At the DFT-PBEsol level, BeCd3S2Te2 (space group #42) (remark: doubtful) shows a mean electronic dielectric constant ε∞ of 7.737 and an isotropically averaged refractive index n(λ → ∞) of 2.782.
According to DFT-PBEsol, PtSi4C4Sn (space group #156) has a lowest q = 0 optical phonon frequency ν_opt (minus sign if imaginary) of 49.52 cm-1.
According to DFT (LDA), SrPdO3 (space group #12) (+2% biaxial strain in (010), no Poisson relaxation) has a calculated band-gap energy of 1.18 eV.
According to TASK, Ga4Al3Sb4As3 (space group R3m) has a reciprocal of the direction-averaged inverse hole effective mass of 0.171 m_e.